DFT results

When an O atom (neighbours Ga at 1.94 Å (which has 5 O), Ga at 2.00 Å (5 O), In at 2.18 Å (5 O), In at 2.22 Å (6 O)) in amorphous phase of In-Ga-Zn-O with 4:2:3 cation stoichiometry (defect-free, quenched sample 1) is calculated with LAK ΔSCF on r²SCAN geometries (remark: not checked against measurements; a learned potential made the glass), the core-level O 1s binding-energy shift (relative to its element's mean in the defect-free film) is 0.03 eV.